Task: estimate the SOGGA result for monoclinic Ga5P2As3 [C2].
Answer: formation enthalpy -0.31 eV atom⁻¹

Q: What does WC give for tetragonal RbKCdTe2 [I-4m2]?
A: The cell volume per atom is 37.8 Å³ per atom.

Q: What does r2SCAN+D3(BJ) give for Mg2InN [P63/mmc]?
A: The formation enthalpy is -0.59 eV atom⁻¹.

Q: What does r2SCAN give for monoclinic CaLaPd2As2 [C2/m]?
A: The unit-cell edge length a is 7.475 Å, the cell parameter along the b axis is 4.310 Å, the c lattice constant is 8.144 Å, the ρ_calc is 6.857 g/cm³, the average nearest-neighbor distance is 2.723 Å and the average nearest-neighbor distance around Ca (CN = 12) is 3.195 Å.

Task: estimate the SevenNet-l3i5 (machine-learned potential) result for rhombohedral FeIr4 [R-3m].
Answer: B0 269 GPa

Task: estimate the LDA result for tetragonal TiNiPd2 [P4/mmm].
Answer: cell volume per atom 13.1 Å³ per atom

Task: estimate the PBEsol result for rhombohedral CsK2InCl6 [R-3].
Answer: shear modulus (VRH average) 5.95 GPa, modulus of elasticity (Hill average) 15.86 GPa, stiffness matrix element C11 27.52 GPa, stiffness matrix element C12 14.44 GPa, stiffness matrix element C13 10.37 GPa and stiffness matrix element C33 20.51 GPa

Task: estimate the r2SCAN result for In4Se5S [Pm].
Answer: formation enthalpy -0.69 eV atom⁻¹